Calculated properties

Crystal & Symmetry & Method & Remark & Result \\
\hline
InTe$_2$(10$\bar{1}$1) slab & P$\bar{3}$m1 & rev-vdW-DF2 & - & surface energy γ 0.36 J/m² \\
Sn$_3$Sb$_2$SeI$_4$ & R3m & r2SCAN+rVV10 & - & formation enthalpy -0.36 eV per atom \\
Ba31O30(OH)Br & P1 & r2SCAN, quasi-harmonic to first order & - & average linear CTE at 300 K (r2SCAN) 15.4 ×10⁻⁶ K⁻¹; r²SCAN mean coefficient of linear thermal expansion (CLTE) between 300 and 1000 K 16.0 ×10⁻⁶ K⁻¹; average Grüneisen parameter at 300 K (r2SCAN) 1.66; (∂P/∂T)_V at 300 K (r2SCAN) 2.95 MPa/K \\
Li$_{19}$Zr$_9$CN$_{17}$ & Cm & DFT (r2SCAN) & - & net magnetic moment μ 0.00 μB/atom \\
Li$_6$Cd$_2$ZnSi$_3$Se$_{12}$(116) slab & I$\bar{4}$ & r2SCAN+rVV10 & about 0.4 eV less on a face of like energy & χ (semilocal DFT) 3.70 eV; semilocal IP 6.74 eV \\
InCl & P4/nmm & hybrid DFT (HSE06) & - & theoretical smallest valence-to-conduction band separation at the same k-point 2.15 eV \\
InGaTeO$_6$(10$\bar{1}$1) slab & P321 & DFT (r2SCAN) & may be polar & surface energy γ 1.62 J/m² \\
Ti$_2$FeH$_2$ & I4/mmm & DFT (r2SCAN) & - & theoretical band-gap energy 0.00 eV \\